formula; symmetry; system; functional; remark; result
Y3Sc4N7; Immm; -; HSE06 hybrid DFT; -; "calculated widest gap in the density of states around EF 0.986 eV; calculated E_LUMO − E_HOMO 0.986 eV"
tetragonal spinel GeCu2O4; -; Se(Cu), 1 out of 8; HSE06 hybrid DFT; not the ground state; "calculated widest gap in the density of states around EF 2.030 eV; calculated E_LUMO − E_HOMO 2.030 eV; largest atomic spin magnetic moment 0.761 μ_B"
hexagonal P1 Pd1 Sr1; P6_3/mmc; -; r2SCAN meta-GGA; -; "unit-cell parameter a 4.131 Å; lattice parameter c 8.951 Å"
tetragonal Co3 Fe5 Ni1 Pd1; P4mm; (110) slab, thickness t = 5.7 Å; HISS; -; net spin moment 2.2 μ_B/atom